DFT results

Within rev-vdW-DF2, a 5-atom Pd cluster on α-cristobalite SiO2(101) with 2.4 OSiMe3 and 2.4 OH per nm² (unreacted with the surface) (remark: the same calculation in r2SCAN+rVV10 missed its lab check; may include a change of the surface itself; an atom lies within the surface; the flat form isn't level) is found to have an energy change on going from the flat-lying to the heaped or upright form of -1.27 eV.